DFT results

[B3LYP-D4/C-PCM] second transition state in the aqueous cleavage of the Si-N bond of SiF3-N(SiH3)2 (a cluster model of silicon nitride) by water (helped by acetic acid), 3 further explicit waters, etchant at 1 mol/L, associative path; at this point: H transfer: Si–N distance to the leaving group = 1.731 Å, imaginary frequency (absolute value) = 220 cm^-1
[B3LYP-D4/C-PCM] intermediate in the aqueous cleavage of the Si-N bond of Si(OH)3-NHSiH3 (a cluster model of silicon nitride) by HF, 6 further explicit waters, etchant at 1 mol/L, associative path; at this point: adduct: Si–N distance to the leaving group = 1.999 Å, internuclear separation R(Si–F) of the new bond = 1.702 Å, ∠(new ligand–central atom–leaving group) = 178 °
[B3LYP-D4/C-PCM] the fourth transition state in the aqueous cleavage of the Si-N bond of Si(NHSiH3)F2-NHSiH3 (a cluster model of silicon nitride) by F⁻ with NH4⁺, 3 further explicit waters, etchant at 1 mol/L, its parts already together, associative path; at this point: Si-N breaks: Si–N distance to the leaving group = 2.817 Å, imaginary frequency (absolute value) = 84 cm^-1
[B3LYP-D4/C-PCM] fourth transition state in the aqueous cleavage of the Si-N bond of Si(NHSiH3)F2-NHSiH3 (a cluster model of silicon nitride) by HF2⁻ with NH4⁺, 3 further explicit waters, etchant at 1 mol/L, its parts already together, associative path; at this point: Si-N breaks: Si–N distance to the leaving group = 2.870 Å, imaginary frequency (absolute value) = 66 cm^-1
[B3LYP-D4/C-PCM] TS2 for Si–N bond cleavage in Si(OH)3–NH2 (silicon nitride cluster model) by HF2⁻ in water, 6 further explicit waters, etchant at 1 mol/L, associative path; at this point: Si-N breaks: Si–N distance to the leaving group = 3.178 Å, imaginary frequency (absolute value) = 51 cm^-1
[B3LYP-D4/C-PCM] first transition state of the OH⁻ (with N(CH3)4⁺) cleavage of the Si-N bond in Si(CH3)2(NH2)-NHSiH3, a cluster model of SiCN, in water, 3 further explicit waters, etchant at 1 mol/L, its parts already together, associative path; at this point: Si-O forms: Si–N distance to the leaving group = 1.755 Å, imaginary frequency (absolute value) = 130 cm^-1, r(Si–O, forming) = 2.262 Å, angle between the incoming and leaving groups at the reaction center = 80 °
[B3LYP-D4/C-PCM] the fourth intermediate in the aqueous cleavage of the Si-N bond of SiF3-N(SiH3)2 (a cluster model of silicon nitride) by acetic acid, 3 further explicit waters, etchant at 1 mol/L, associative path; at this point: adduct: Si–N distance to the leaving group = 1.957 Å
[B3LYP-D4/C-PCM] first intermediate in the aqueous cleavage of the Si-N bond of SiF2-NH in the ring SiF2NH(SiH2NH) (a cluster model of silicon nitride) by water, 3 further explicit waters, in pure water, associative path; at this point: adduct: Si–N distance to the leaving group = 1.846 Å, internuclear separation R(Si–O) of the new bond = 1.751 Å, ∠(new ligand–central atom–leaving group) = 94 °
[B3LYP-D4/C-PCM] first intermediate in the aqueous cleavage of the Si-N bond of Si(NHSiH3)F2-NHSiH3 (a cluster model of silicon nitride) by HF with HCl, 3 further explicit waters, etchant at 1 mol/L, its parts already together, associative path; at this point: adduct: Si–N distance to the leaving group = 1.858 Å
[B3LYP-D4/C-PCM] first intermediate in the aqueous cleavage of the Si-N bond of Si(NH2)2(OH)-N(SiH3)2 (a cluster model of silicon nitride) by HF with HCl, 3 further explicit waters, etchant at 1 mol/L, its parts already together, associative path; at this point: adduct: Si–N distance to the leaving group = 1.757 Å, internuclear separation R(Si–F) of the new bond = 1.710 Å, ∠(new ligand–central atom–leaving group) = 96 °
[B3LYP-D4/C-PCM] third transition state for cleavage of the Si-N bond of Si(CH3)(NH2)2-NHSiH3, a cluster model of SiCN, by HF2⁻ in the presence of NH4⁺ in aqueous solution, 3 further explicit waters, etchant at 1 mol/L, its parts already together, associative path; at this point: Si-F forms: Si–N distance to the leaving group = 1.735 Å, imaginary frequency (absolute value) = 74 cm^-1, r(Si–F, forming) = 2.660 Å, angle between the incoming and leaving groups at the reaction center = 170 °
[B3LYP-D4/C-PCM] the second transition state in the aqueous cleavage of the Si-N bond of Si(SiH3)3-NHSiH3 (a cluster model of silicon-rich nitride) by acid hydrolysis with H3O⁺, 3 further explicit waters, etchant at 1 mol/L, associative path; at this point: Si-N breaks and H transfer: Si–N distance to the leaving group = 2.804 Å, imaginary frequency (absolute value) = 554 cm^-1